Within transition-state theory on optB88-vdW//r2SCAN+rVV10, the reaction AlMe2(OiPr) → C5H12AlO* + H* (by C-H scission; AlMe2(OiPr) = isopropoxodimethylaluminium) at a full inhibitor layer of acetic acid (bound by AcOH → C2H3O2* + ½ H2; 6.7 per nm²) on clean (111) facet of Cu (1.48 nm² supercell, gas pressure 10 Pa) (remark: not checked against measurements; the inhibitors move aside, over an unknown barrier; with estimated vibrations) is found to have a log10 of the rate constant from the adsorbed state in s⁻¹ at 250 °C of -4.5.

Within HSE06, As$_{O}$ in m-ZrO$_{2}$ (charge 0, spin 1/2, on the O site with 3 Zr at a mean 2.09 Å, about C1 symmetry, nucleus: O with 4 Zr at 2.10 to 2.35 Å, 2.88 Å from the atom with the most spin) (remark: this charge is never the stable one) is found to have an isotropic ¹⁷O hyperfine constant A$_{iso}$ of -9.66 MHz, a uniaxial hyperfine constant b of the oxygen-17 nucleus (A∥ = a + 2b) of -2.15 MHz, a ¹⁷O NQCC of -1.09 MHz, an asymmetry parameter of the electric-field-gradient (EFG) tensor of 0.42, a spin-up minus spin-down electron count in the atom's Voronoi cell of 0.017 electrons and an atomic s spin population ρ$_{s}$ (PAW sphere) of 0.001 electrons.

Within RPBE//rev-vdW-DF2, the elementary step *MoO$_{2}$I$_{2}$ + *BH$_{2}$ → *MoO$_{2}$I + *BH$_{2}$I on the Mo(321) surface (remark: only an estimate, as no saddle converged) is found to have a transition-state energy relative to the separately adsorbed reactants of 1.33 eV.

Rh$_{Al}$ in L12 Al$_{3}$Sc was studied in RPBE (remark: not checked against measurements), where its relaxation volume equals -2.9 Å³, its biaxial strain coefficient of the defect formation energy ((001) plane, tensile positive), lowest value over all orientations equals 2 meV/%, its maximum dE_f/dε over defect orientations for biaxial tensile strain in the (001) plane equals 35 meV/%, its dE_f/dε for uniaxial stress ∥ [100] (ε > 0 in tension, min. over orientations) equals 1 meV/% and its maximum ∂E$_{form}$/∂ε over orientations, uniaxial tension along [100] with lateral relaxation equals 28 meV/%.